First-principles data

crystal, space group, case, theory, remark, result
NbB2, P6/mmm, Cu migration by the interstitial mechanism, PBEsol on r2SCAN geometries, not checked against measurements, "barrier to migration parallel to the (001) plane 2.68 eV; migration barrier in all three dimensions 2.78 eV; solution energy at the highest saddle point, relative to bulk Cu 8.89 eV; energy cost of the true interstitial over the most stable form, where it replaces a host atom on its site 2.53 eV; activation energy for migration as a true interstitial, with no stop on a host atom's site 0.16 eV"
densified a-SiO2, -, "one Xe atom, at one cell's bottleneck, in a ring of 7 Si and 7 O atoms, centred 1.89 Å from the nearest atom of the undisturbed glass, closest contact Xe to O 2.73 Å, at the transition state", r2SCAN+rVV10, the glass is a bond-switching model, Bader charge on Xe 0.06 e; max. atomic displ. (host atoms) 0.88 angstrom; glass deformation energy E_def 2.17 eV
hydroxylated bixbyite Y2O3(111) with 3.1×10¹⁴ cm⁻² bridging OH groups, -, "reaction O-H* + MoO2Cl2 → O-MoO2Cl* + HCl (first ligand exchange), 1.94 nm² cell", transition-state theory on RPBE//r2SCAN+rVV10, r2SCAN+rVV10 missed its lab check on barriers; a higher saddle may lie on the way; a lower path may exist, "lg(k/s⁻¹), adsorbed state → TS, at 100 °C -4.4; lg(k/s⁻¹), adsorbed state → TS, at 200 °C -0.6; lg(k/s⁻¹), adsorbed state → TS, at 300 °C 1.8; lg(k/s⁻¹), adsorbed state → TS, at 400 °C 3.5"
amorphous AlF3, -, "reaction Al* + 3 F* + 3 HNMe2(g) → Al vacancy + Al(NMe2)3(g) + 3 HF(g) at a top Al atom (originally bonded to 5 F), 1.39 nm² cell", r2SCAN+rVV10, this method missed its lab check on which materials etch; one site of one small amorphous model, ΔE_rxn per atom removed (overall reaction) 7.57 eV
the aqueous cleavage of the Si-O bond of Si(OH)F2-OH by HF with H3O⁺, -, "3 further explicit waters, etchant at 1 mol/L, its parts already together, associative path", DLPNO-CCSD(T)/CBS//B3LYP-D4 plus ωB97M-V/SMD solvation, this method missed its lab check, Gibbs free energy change from the separated reactants to the product complex at 25 °C 22.5 kJ/mol
a-In–Ga–Zn–O with cation ratio In:Ga:Zn = 1:1:2, -, "H atom (neighbours Ga at 1.55 Å (which has 3 O), Zn at 1.97 Å (4 O); nearest O at 2.44 and 2.79 Å) at an O vacancy holding one H (charge -1; as H on metal; the missing O was bonded to 2 Ga and 1 Zn; nearest metals Ga at 1.6 Å, Zn at 2.0 Å, In at 3.0 Å, Zn at 3.2 Å and Zn at 3.4 Å)", HSE06 on r2SCAN geometries, "such values missed their lab check, which had only other elements; a learned potential made the glass; it may ionize in a larger cell; metals trap two of the electrons, and in HSE06 such forms are almost never as stable as charge +1; includes a lasting rearrangement of the glass", ²H NMR quadrupolar coupling parameter C_Q 0.080 MHz; quadrupole asymmetry parameter η 0.11
single gas-phase pair of neutral Mo and Rh atoms, -, "lowest electronic state found, relative to the separate atoms", scalar-relativistic Hartree-Fock, not checked against measurements, V(r = 0.3 Å) 11133.1 eV; V(r = 0.35 Å) 7640.0 eV; V(r = 0.4 Å) 5324.5 eV; V(r = 0.45 Å) 3751.7 eV; V(r = 0.5 Å) 2731.4 eV; V(r = 0.6 Å) 1556.7 eV
charge-compensated Y/Ce co-doped polar orthorhombic HfO2 (Pca2_1) with Y on 6.25% and Ce on 3.12% of cation sites and vacancies on 1.56% of O sites, -, "stress-free, one quasi-random Hf29Y2CeO63 cell", r2SCAN+rVV10, -, effective coordination number around O 3.4; average bond length of O 2.138 angstrom
cyclic CH2CH2CH2CH2CH2CH2CH2CH2 adsorbed on the Ru(0001) surface, -, -, rev-vdW-DF2, this method missed its lab check on binding energies, "harmonic ΔG_ads at 200 °C, 10 Pa 0.35 eV; harmonic ΔG_ads at 300 °C, 10 Pa 0.60 eV; harmonic ΔG_ads at 400 °C, 10 Pa 0.86 eV"
amorphous Si3N4 with 4.3 NH2 and 4.3 NH per 100 Å² of surface, -, "reaction N-H* + HfCl4 → N-HfCl3* + HCl at a full inhibitor layer of trichloro(propyl)silane (bound by Si(nPr)Cl3 + H* → SiC3H7Cl2* + HCl; 2.6 per nm²), 1.16 nm² cell", rev-vdW-DF2//r2SCAN+rVV10, not checked against measurements; its edge-sharing tetrahedra may be unusually reactive; one patch of a glass that a learned potential made; the slab has a lower form, adsorbed-product state energy with respect to the isolated reactants 0.67 eV; reaction energy between isolated reactants and isolated products 0.90 eV
hexagonal Cd3Au, P6_3cm, r2SCAN structure, LAK + Boltzmann transport with a constant relaxation time, the same calculation in r2SCAN missed its lab check on Hall coefficients for a constant mean free path, "normal Hall coefficient at 295 K (low field along a, negative for n-type conduction) 2.30 ×10⁻¹⁰ m³/C; low-field ordinary Hall coefficient RH at 295 K for B ∥ c -0.278 ×10⁻¹⁰ m³/C; directional mean of the ordinary Hall coefficient for ωcτ ≪ 1 at 295 K (RH < 0 for electrons) 1.44 ×10⁻¹⁰ m³/C"
hydroxyl-terminated monoclinic HfO2(-111) with 2.3 terminal and 2.3 bridged OH per nm², -, "band of the bend of OH bonded to two Hf (the higher in wavenumber of 2 such; 2 modes per cell) at the reacting site before the step O-H* + Hf(OMe)4 → O-Hf(OMe)3* + MeOH, 1.3 nm² cell", r2SCAN+rVV10, such values missed their lab check in r2SCAN+rVV10, harmonic wavenumber of the lowest mode in the band 1081 1/cm; harmonic wave number of the uppermost mode in the band 1089 1/cm
otherwise H-covered 4H-SiC(0001) with bilayer steps, -, "reaction N2(g) → N2* (addition to dangling bonds; one N atom bonds to each site) at an atom of a step's edge and the lower terrace's nearest (bare C and bare Si), 2.62 nm² cell", RPBE//r2SCAN+rVV10, not checked against measurements, reaction energy relative to the separated reactants 0.07 eV
a-InGaZnO4, -, "In atom (bonded to 6 O; 3.23 Å from the defect) at interstitial H (charge -1; as a hydroxyl; nearest metals Ga at 2.6 Å, Zn at 2.6 Å, Zn at 2.8 Å, In at 2.9 Å and In at 3.1 Å)", r2SCAN meta-GGA, "such values missed their lab check, which had only other elements; a learned potential made the glass; metals trap two of the electrons, and in HSE06 such forms are almost never as stable as charge +1", QCC C_Q for In-115 -195 MHz; quadrupole asymmetry parameter η 0.17
AlN(0001) slab in which three of every four top aluminum atoms carry NH2 and the fourth carries NH3, -, "Hf(NO3)4 adsorbed, 1.00 nm² cell", optB88-vdW//r2SCAN+rVV10, not checked against measurements; the adsorbed molecule has a nearly broken bond; the polar slab has an unscreened field, molecular ΔE_ads (negative for binding) -0.92 eV
baddeleyite (ZrO2), -, "In substituting for Zr, net spin 2 μB at charge +1 and 1 μB at charge 0", HSE06 hybrid DFT, the same atoms are lower as another defect; the host itself traps this carrier about as well, (0/+1) thermodynamic transition level above the valence band edge 0.45 eV; (0/+1) thermodynamic transition level below the conduction band edge 4.84 eV